Simulation summary

a (100)-oriented OSeTh surface [P4/nmm] (8.0 Å film) was studied in GGA-PBEsol, where its E$_{surf}$ equals 1.07 J/m2. A neutral As vacancy defect (next to 2 Al and 2 Ga) in Al$_2$As$_3$Ga [Imm2] (30-atom cell, from the pure elements) was studied in GGA-PBEsol, where its ΔE$_f$ equals 3.67 eV. The neutral F interstitial in K$_3$NbO$_9$Ta$_2$ [P4/mmm] (30-atom cell, from the pure elements) was studied in GGA-PBE (remark: doubtful: it includes the strain energy of another functional's geometry), where its ΔE$_f$ equals 0.74 eV. Within GGA-PBE, the (11-20) surface of GaAlP2 [R3m] (11.6 Å film) is found to have an EA of 4.46 eV. P substituting for O (next to 6 Mg) in Mg6CdZnO8 [P4/mmm] (1 in 16) was studied in GGA-PBEsol, where its unit cell dimension a equals 4.225 Å, its length of lattice vector c equals 9.901 Å, its average distance from the impurity site to the 6 nearest atoms equals 2.560 Å and its volumetric strain based on volume per atom equals 10.10 %. a (11-20)-oriented ordered Al$_{0.5}$Ga$_{0.5}$N surface [P3m1] (9.4 Å film) was studied in GGA-PBEsol, where its mean nearest-neighbour distance equals 1.864 Å, its vertical distance between the film's topmost and bottommost nuclei equals 7.979 Å and its minimum atomic pair distance r$_{min}$ equals 1.797 Å. a (11-20)-oriented GeSSnTe surface [R3m] (8.3 Å film) was studied in GGA-PBE, where its theoretical minimum vertical band gap equals 0.793 eV. Within MACE-MPA-0 (machine-learned potential), CaLi$_4$O$_{14}$PbTa$_4$ [Cmmm] is found to have an average volume per atom of 12.3 Å³/atom. A sheet of BiSb5Te9 [Cm] (2 layers) was studied in r2SCAN+D3(BJ), where its cleavage energy equals 0.32 J/m2. A (110)-oriented slab of CoFe (about 10 Å thick, with Pd for the outermost Fe) was studied in GGA-PBEsol, where its mean nearest-neighbour distance equals 2.381 Å, its thickness excluding van der Waals radii equals 8.401 Å and its nearest-neighbor distance between a substituted site and the rest of the film equals 2.459 Å. Within GGA-PBE, N substituting for O (next to 1 W) in WMoO6 [P4mm] (16.7% N) is found to have a total spin moment m$_s$ of the cell of 1 Bohr magnetons and a largest atomic spin magnetic moment of 0.439 Bohr magnetons. Within MACE-MPA-0 (machine-learned potential), CaGeSi [R3m] is found to have a lowest zone-center optical phonon frequency (negative if imaginary) of 145.6 cm⁻¹.